Calculated properties

With r2SCAN+U, we obtain for the (11-1) surface of VTiO4 [P21/c, monoclinic] (O-terminated, with TiVO2 beneath, from the bulk band edges) a VBM depth below vacuum of 6.85 eV.